Calculated properties

cubic Ti$_{3}$SiC [Pm$\bar{3}$m, no. 221]
functional: PBEsol
computed band gap E$_{g}$: 0.00 eV